Simulation summary

Formula & Space group & Theory & Lowest zone-center optical phonon frequency (negative if imaginary) [1/cm] \\
\hline
ZnCdSi$_{2}$As$_{4}$ & I$\bar{4}$ & MACE-MPA-0 (machine-learned potential) & 55.88 \\